DFT results

| compound | space group | system | theory | remark | result |
|---|---|---|---|---|---|
| TaCoSi | Cmcm | - | BLYP | doubtful: it includes the strain energy of another functional's geometry | ΔH<sub>f</sub> -0.39 eV per atom |
| LiCaP | P4/nmm, no. 129 | - | DFT-r2SCAN | - | CBM effective mass 0.26 m0 |
| FeTaO<sub>4</sub> | I-4m2, no. 119 | -3.6% biaxial strain in the (001) plane | DFT-r2SCAN | - | net magnetic moment μ 0.00 μB per atom |
| InPOS<sub>3</sub> | P1, no. 1 | - | DFT-HSE06 | - | computed E<sub>gap</sub> 3.71 eV |